Simulation summary

a Si vacancy near the interface of SiO2 on Si(111), 0.9 Å into the Si from interface 1, at a site bonded to 1 O + 3 Si
functional: HSE06 hybrid DFT
remark: one site in one model; includes a wider rearrangement of the stack; the carrier is trapped on other atoms nearby; its rebonding leaves an atom further out short of a bond; a broken-symmetry spin state; this method missed its lab check
vertical transition level relative to the Si valence band maximum, q = 0 → -1: 1.15 eV
Franck-Condon shift in the final state of the 0 → -1 charge transition: 0.21 eV
vertical transition level relative to the Si valence band maximum, q = -1 → 0: 0.75 eV
Franck-Condon shift in the final state of the -1 → 0 charge transition: 0.19 eV
configuration-coordinate difference ΔQ between the 0 and -1 charge states: 2.2 amu^½ Å